First-principles data

Q: What does QSGW give for Ag<sub>2</sub>HgSnTeSe<sub>3</sub> (Cm, #8)?
A: The calculated band gap is 0.39 eV.

Task: estimate the DD-r²SCANH with spin-orbit coupling result for hexagonal InGaO<sub>3</sub> (P6<sub>3</sub>/mmc, #194).
Answer: calculated band gap 4.34 eV
Measurements on InGaO3 (β-Ga2O3 type, C2/m) find a band gap of 3.3 eV (approximate).